According to ωB97M-V/C-PCM//B3LYP-D4 with no outer waters and a literature proton hydration energy, the aqueous equilibrium [Au(C2HO4)(H2O)3]²⁺ ⇌ [Au(C2O4)(H2O)2]⁺ + H2O + H⁺ (ligand, in any protonation state: oxalate) (remark: the same calculation in ωB97M-V/SMD missed its lab check) has a pKa at 25 °C of -27.9.
According to PBEsol on r2SCAN geometries, Sc on Nb's site in NbB2 (P6/mmm) (remark: not checked against measurements) has a solution energy (against bulk Sc and bulk Nb) of -1.36 eV.